First-principles data

rev-vdW-DF2 gives CF3 adsorbed on Rh(111) precovered with 6.0 O per nm² (1.01 nm² cell) a closest C(ads)–Rh(surf) contact of 2.05 angstrom and a F-C bond length of the adsorbed species of 1.36 angstrom.